PBEsol run on Pd2BaP4(100) surface [I4/mmm, tetragonal], 10.2 Å thick layer finished: work function = 4.35 eV